DFT results

When TiIn2CoO6 in R3 (+2.25% biaxial strain in the (0001) plane) is calculated with PBEsol+DMFT, the highest long-lived on-site d-electron moment in the paramagnetic (PM) phase is 2.858 μB and the maximum short-time (τ = 0) d-shell moment is 2.884 μB.

When Rh8Mo in I4/mmm (-3% biaxial strain in the (001) plane) is calculated with PBEsol+DMFT, the highest long-lived on-site d-electron moment in the paramagnetic (PM) phase is 0.097 μB, the maximum short-time (τ = 0) d-shell moment is 1.771 μB and the quasiparticle mass renormalisation is 1.188.